At the hybrid DFT (HSE06) level, As_Se in a sheet of SSeSn (8.33% As-doped) (remark: doubtful: the k-mesh, or the interpolation on it, may be too coarse) shows a computed largest eigenvalue gap in the neighborhood of the Fermi level of 0.846 eV and a computed HOMO-LUMO energy gap ΔE_HL of 0.341 eV.

At the DFT (LDA) level, CsCl-type RuSi(110) (slab thickness = 10.2 Å) shows an E_vac − E_F of 5.24 eV.